First-principles data

When the band of the scissor of CH2 bonded to two C (2 modes per cell) at the reacting site after the step Ru(chd)(CO)3 → Ru(chd)(CO)2* + CO (chd = 1,3-cyclohexadiene) on β-Si<sub>3</sub>N<sub>4</sub>(0001) with NH<sub>2</sub> and NH coverages of 6.0 and 6.0 nm⁻² (cell area 1.5 nm²) is calculated with rev-vdW-DF2 (remark: not checked against measurements; the product may have lower forms), the infrared intensity I<sub>⊥</sub> (per cell, field perpendicular to the surface plane) is 1.1 km/mol. We ran DFT-PBEsol on the band of the symmetric Ru-Ti stretch of Ti bonded to two Cl and four Ru (mixed with the symmetric Ti-Cl stretch of Cl bonded to Ru and Ti; one mode per cell) at the reacting site after the step TiCl3* → TiCl2* + Cl* (earlier: TiCl4 dissociates at its bond to Cl) on Ru(0001) (clean) (cell area 1.0 nm²) (remark: not checked against measurements; the product may have lower forms) and found that its infrared intensity I<sub>⊥</sub> (per cell, field perpendicular to the surface plane) is 9.3 km/mol. When the band of the symmetric Si-Cl stretch of Cl bonded to Si (one mode per cell) at the reacting site before the step O-H* + O-SiCl3* → (O)2SiCl2* + HCl (earlier: SiCl4 binds at O-H and loses Cl as HCl) on amorphous SiO<sub>2</sub> with a surface OH density of 4.1 nm⁻² (cell area 1.5 nm²) is calculated with DFT-PBEsol (remark: not checked against measurements; one small patch, and a learned potential made the glass; less sure, as it couples to atoms that were held), the infrared intensity I<sub>⊥</sub> (per cell, field perpendicular to the surface plane) is 13 km/mol. We ran r2SCAN+rVV10 on the band of the symmetric B-H stretch of BH2 bonded to C and Si (one mode per cell) at the reacting site after the step BH3(g) → BH2* + H* (at the two atoms of one dimer (bare Si and bare C)) on clean Si(001)-2×1 (2.4 nm² cell) (remark: not checked against measurements; the product may have lower forms) and found that its infrared intensity I<sub>⊥</sub> (per cell, field perpendicular to the surface plane) is 26 km/mol. We ran DFT-PBEsol on the band of the rock of CH2 bonded to C and N (mixed with the rock of CH3 bonded to C; the higher in wavenumber of 2 such; one mode per cell) at the reacting site before the step O-H* + O-SiH2(NEt2)* → (O)2SiH2* + HNEt2 (earlier: SiH2(NEt2)2 binds at O-H and loses NEt2 as HNEt2) on amorphous InGaZnO<sub>4</sub> with a surface OH density of 6.9 nm⁻² (cell area 1.2 nm²) (remark: not checked against measurements; one small patch, and a learned potential made the glass) and found that its infrared intensity I<sub>⊥</sub> (per cell, field perpendicular to the surface plane) is 1.9 km/mol. When the band of the antisymmetric Hf-O stretch of OH bonded to two Hf (mixed with the Hf-O stretch of O bonded to two Hf; the lower in wavenumber of 2 such; 2 modes per cell) at the reacting site after the step O-HfCl3* + H2O → O-HfCl2(OH)* + HCl (earlier: HfCl4 binds at O-H and loses Cl as HCl) on amorphous HfO<sub>2</sub> with a surface OH density of 6.7 nm⁻² (cell area 1.2 nm²) is calculated with DFT-PBEsol (remark: not checked against measurements; one small patch, and a learned potential made the glass; the product may have lower forms; less sure, as it couples to atoms that were held), the infrared intensity I<sub>⊥</sub> (per cell, field perpendicular to the surface plane) is 2.5 km/mol. When the band of the in-plane vibration of H bonded to three Mo (the lower in wavenumber of 2 such; one mode per cell) at the reacting site before the step OMe* + H* → MeOH (earlier: MeOH dissociates at a bond to H) on Mo(110) (clean) (cell area 1.1 nm²) is calculated with rev-vdW-DF2 (remark: not checked against measurements), the infrared intensity I<sub>⊥</sub> (per cell, field perpendicular to the surface plane) is 0.0 km/mol. When the band of the antisymmetric Si-C stretch of CH3 bonded to Si (mixed with the rock of CH3 bonded to Si; one mode per cell) at the reacting site after the step SiMe3(NMe2) → SiMe3* + NMe2* on Cu(110) (clean) (cell area 1.1 nm²) is calculated with r2SCAN+rVV10 (remark: not checked against measurements; the product may have lower forms), the infrared intensity I<sub>⊥</sub> (per cell, field perpendicular to the surface plane) is 0.6 km/mol. We ran r2SCAN+rVV10 on the band of the bend of OH bonded to three Al (the highest in wavenumber of 4 such; 3 modes per cell) at the reacting site after the step O-H* + HfCl4 → O-HfCl3* + HCl on hydroxylated α-Al2O3(1-102), with 4.1 terminal OH and 4.1 bridging OH per nm² (1.2 nm² cell) (remark: not checked against measurements; the product may have lower forms) and found that its infrared intensity I<sub>⊥</sub> (per cell, field perpendicular to the surface plane) is 25 km/mol. We ran rev-vdW-DF2 on the band of the antisymmetric Ga-N stretch of N bonded to three Ga and Hf (mixed with the symmetric Hf-N stretch of N bonded to three Ga and Hf; the highest in wavenumber of 3 such; one mode per cell) at the reacting site after the step Hf(NMe2)4 → Hf(NMe2)3* + NMe2* on bare GaN(10-10) (1.0 nm² cell) (remark: not checked against measurements; the product may have lower forms) and found that its infrared intensity I<sub>⊥</sub> (per cell, field perpendicular to the surface plane) is 32 km/mol. When the band of the rock of CH2 bonded to C and N (mixed with the rock of CH3 bonded to C; one mode per cell) at the reacting site after the step Ge-H* + Hf(NEtMe)4 → Ge-NEtMe* + HfH(NEtMe)3 on hydrogen-terminated germanium (100)-(2×1) with one hydrogen atom at each end of every dimer (cell area 1.3 nm²) is calculated with r2SCAN+rVV10 (remark: not checked against measurements; the product may have lower forms), the infrared intensity I<sub>⊥</sub> (per cell, field perpendicular to the surface plane) is 1.2 km/mol.